Crystal, Space group, System, Method, Remark, Result
Sc3TaFe8, P-4m2, (111) surface, r²SCAN, -, surface energy γ 2.40 J/m^2
Li2CO3·H2O, P21/c, -, r2SCAN+rVV10, -, volume 8.3 A^3/atom
Sc2CI2, #150, spin-restricted, r2SCAN+rVV10, -, volume 23.6 A^3/atom
Fe3Co2B3, #121, -, r²SCAN, -, enthalpy of formation -0.16 eV atom⁻¹
Ag15CuGa8B8O32, #82, -, r2SCANh, -, computed VBM–CBM gap 0.60 eV
TbCrSi, Pnma, -, r²SCAN, 4f levels left out, computed VBM–CBM gap 0.00 eV
CaPtSiO5, C2/c, -, r²SCAN, -, enthalpy of formation -2.23 eV atom⁻¹
Sc6N, #162, -, r²SCAN, -, total magnetic moment per atom 0.00 Bohr magnetons per atom
Zr9N11, #10, compare: mixture, GGA-PBEsol, -, V_0 (PBEsol) 13.79 A^3/atom; formation energy calculated with the PBEsol functional -1.671 eV atom⁻¹
TlLuO2, #166, -, r²SCAN, -, volumetric mass density 10.52 g cm⁻³; E_compound − E_competing phases 100 meV per atom; energy of cohesion 5.55 eV atom⁻¹
LaSc2TlN(100) surface, #123, -, r²SCAN, -, surface energy γ 1.06 J/m^2
MnNi2Ga4, #166, -, r²SCAN, -, largest atomic magnetic moment 3.46 Bohr magnetons; net magnetization 0.00 T; unsigned degree of spin polarisation at E_F 0.00 %; energy by which FM order is favored over the best competing order -40 meV per magnetic atom
CaHgC4, P6/mmm, -, r2SCAN+rVV10, -, bulk modulus K 105 GPa
yellow-phase rubidium tin iodide, #62, -, DD-r2SCANH with spin-orbit coupling, -, computed VBM–CBM gap 1.41 eV
Ba2TiTaO6(100) surface, #225, -, r²SCAN, -, work function φ 1.74 eV
Tl2CuVSe4, #31, -, r2SCAN+rVV10, -, volume 26.2 A^3/atom
CsNaMoO4(100) surface, #216, -, r2SCAN+rVV10, -, surface energy γ 0.21 J/m^2
La2BeSiO2, #194, -, HSE06, -, computed smallest direct gap 1.30 eV
RuCuAl2, P4/mmm, (103) surface, r²SCAN, -, surface energy γ 1.96 J/m^2
Pd4Pt4Sn, #139, -, r²SCAN, -, volumetric mass density 15.80 g cm⁻³; E_compound − E_competing phases -3 meV per atom; energy of cohesion 4.95 eV atom⁻¹; DOS(E_F) 1.02 per eV per atom
Ta12W4InSe7, #99, -, r2SCAN+rVV10, -, total magnetic moment per atom 0.00 Bohr magnetons per atom
Cu2O3, Fdd2, -, r2SCAN+U+rVV10, -, volumetric mass density 6.00 g cm⁻³; E_compound − E_competing phases 165 meV per atom
Na7O3(OH), #36, -, r2SCAN+rVV10, -, enthalpy of formation -1.38 eV atom⁻¹
Ta3ReSb12O32, #1, -, r²SCAN, -, volumetric mass density 7.04 g cm⁻³; E_compound − E_competing phases 13 meV per atom; energy of cohesion 4.99 eV atom⁻¹